crystal & space group & functional & energy of mixing from CaFCl and BaFCl in the P4/nmm structure [meV/atom] \\
\hline
Ba3CaF4Cl4 & I4mm & WC & 24.13 \\